Simulation summary

BaCa2Br6 in P-31m
functional: r2SCAN+rVV10
heat of formation: -2.35 eV atom⁻¹

KTlFe$_{2}$O$_{4}$ in R$\bar{3}$
functional: r2SCAN+U
heat of formation: -1.57 eV atom⁻¹

Zr$_{3}$Nb$_{2}$GaAl$_{3}$ in P6$_{3}$/mcm
functional: PBEsol
heat of formation: -0.44 eV atom⁻¹

BaMnSbP in P4/nmm
functional: r2SCAN
heat of formation: -0.94 eV atom⁻¹

Ir$_{2}$MnAl in P4/mmm
functional: r2SCAN
heat of formation: -0.75 eV atom⁻¹

Ta$_{3}$VCoOs$_{3}$ in R$\bar{3}$m
functional: r2SCAN
heat of formation: -0.30 eV atom⁻¹

LiYbSn in P$\bar{6}$m2
functional: r2SCAN
heat of formation: -0.66 eV atom⁻¹

Mg3Sn2P4Te in P1
functional: r2SCAN
heat of formation: -0.50 eV atom⁻¹